Compound  Space group  Case  Method  Remark  ²⁹Si Fermi contact term [MHz]  Anisotropic part b of the silicon-29 hyperfine interaction (where A∥ = a + 2b) [MHz]
Si2N2O  Cmc21  Al on Si's site next to Al on Si's site, charge -1, spin 1/2, about C1 symmetry, nucleus: Si with 1 O at 1.62 Å and 3 N at 1.71 to 1.73 Å, 1.73 Å from the atom with the most spin  DFT-HSE06  the isotropic part lacks core polarization  31.2  -0.44
4H-SiC  -  fluorine–aluminum defect pair (F_C–Al_Si), 4H polytype, charge +1, spin 1/2, on the hexagonal site of Si and the quasi-cubic site of C, about Cs symmetry, nucleus: Si with 4 C at 1.87 to 1.89 Å, 3.08 Å from the atom with the most spin  DFT-HSE06  this charge is never the stable one; the isotropic part lacks core polarization  -25.6  -0.70
HfSiO4  I41/amd  P on Si's site next to a vacancy of O, charge 0, spin 1/2, about Cs symmetry, nucleus: Si with 4 O at 1.63 Å, 7.21 Å from the atom with the most spin  r²SCAN on HSE06 geometries  this charge is never the stable one; the isotropic part lacks core polarization  -11.5  -0.63
c-Si  -  fluorine–sulfur defect pair (Fᵢ–S_Si), charge 0, spin 1/2, about Cs symmetry, nucleus: Si with 1 F at 1.62 Å and 3 Si at 2.32 to 2.33 Å, 4.42 Å from the atom with the most spin  DD-PBE0 on HSE06 geometries  probably depends on the cell's size; sensitive to the k-mesh; the isotropic part lacks core polarization  -17.8  -1.59